Ga2AlP2As [I-4m2], (100) surface, 7.8 Å film | DFT-PBEsol | ionization potential (IP): 5.3 eV
1T-TiS2 [P-3m1], neutral S vacancy, 27-atom cell, Ti-rich | optB88-vdW | defect formation enthalpy ΔHf: -0.1 eV